Simulation summary

Hg2Cd3SSe4 (space group #160) | HSE06 hybrid DFT | calculated lowest direct bandgap 0.638 eV
WSnO4 (tungsten tin oxide) (space group #198) | DFT (PBEsol) | hole conductivity effective mass (directional harmonic mean) 4.312 m_e